(cyclopentadienyl)tris(dimethylamido)hafnium adsorbed on chlorinated (-111) surface of monoclinic HfO2 with terminal and bridging Cl coverages of 2.3 and 6.9 nm⁻², respectively (slab cell with a surface area of 1.31 nm²) was studied in r2SCAN+rVV10 (remark: not checked against measurements; includes the strain of a crowded layer), where its ΔE_ads for the molecularly adsorbed state (negative = stable) equals -0.75 eV.

The reaction Mo(cht)(CO)3 → Mo(cht)(CO)2* + CO* (Mo(cht)(CO)3 = tricarbonyl(cycloheptatriene)molybdenum) at a full inhibitor layer of trimethoxy(propyl)silane (bound by Si(nPr)(OMe)3 → SiC5H13O2* + CH3O*; 1.7 per nm²) on bare TiN(100) (1.78 nm² cell, gas at 10 Pa) was studied in transition-state theory on r2SCAN+rVV10 (remark: not checked against measurements; the product can fall back, so it assumes a further step that takes 1 s; the top may be a constrained point on the way into the layer; with estimated vibrations), where its log₁₀ of the net reaction rate per surface site (s⁻¹) at 150 °C, side reactions ignored equals -15.5, its log₁₀ of the net reaction rate per surface site (s⁻¹) at 250 °C, side reactions ignored equals -15.5 and its log₁₀ of the net reaction rate per surface site (s⁻¹) at 350 °C, side reactions ignored equals -15.4.

The reaction Rh(acac)3 → Rh(acac)2* + acac* (Rh(acac)3 = tris(acetylacetonato)rhodium) on bare Ru(0001) (1.57 nm² cell) was studied in r2SCAN+rVV10 (remark: this method missed its lab check on barriers; from a constrained structure, not a true saddle), where its transition-state energy referenced to the reactants at infinite separation equals -3.46 eV.

Within transition-state theory on r2SCAN+rVV10, tetrakis(dimethylamido)hafnium adsorbed on a full inhibitor layer of benzoic acid (bound by PhCOOH → C7H5O2* + ½ H2; 2.0 per nm²), less one molecule per cell, on bare W(110) (1.48 nm² cell, gas at 10 Pa) (remark: not checked against measurements; with estimated vibrations) is found to have a common logarithm of the fraction of sites occupied by the intact molecule at equilibrium at 250 °C, disregarding reactions of 0.0.

Within optB88-vdW//r2SCAN+rVV10, the reaction O-[C10H23Si]* + HfCp(NMe2)3 → O-Hf(C5H5)(NMe2)2* + [C10H23Si]NMe2 (HfCp(NMe2)3 = (cyclopentadienyl)tris(dimethylamido)hafnium) at a full inhibitor layer of (dimethylamino)dimethyl(octyl)silane (bound by SiMe2(nOct)(NMe2) + H* → SiC10H23* + C2H7N; 2.8 per nm²), less one molecule per cell, on a-SiO2 slab with 4.1 surface OH per nm² (slab cell with a surface area of 1.45 nm²) (remark: not checked against measurements; one patch of a glass that a learned potential made; the reference layer relaxed to a lower form; the slab has a lower form) is found to have a transition-state energy referenced to the reactants at infinite separation of 1.76 eV, an E_a from the adsorbed state of 2.98 eV, an adsorbed-product state energy with respect to the isolated reactants of 0.54 eV and a reaction energy including product desorption, relative to the separated reactants of 0.11 eV.

Within transition-state theory on rev-vdW-DF2//r2SCAN+rVV10, the reaction [C4H9S]* + MoCl5 → Cl* + [C4H9S]MoCl4 at a full inhibitor layer of butanethiol (bound by BuSH → C4H9S* + ½ H2; 5.9 per nm²), less one molecule per cell, on clean Cu(100) surface (1.01 nm² slab cell, gas phase at 10 Pa) (remark: not checked against measurements; from a constrained structure, not a true saddle; the reference layer relaxed to a lower form; the top may be a constrained point on the way into the layer; with estimated vibrations) is found to have a base-10 logarithm of the reactive sticking coefficient, 400 °C of 0.0.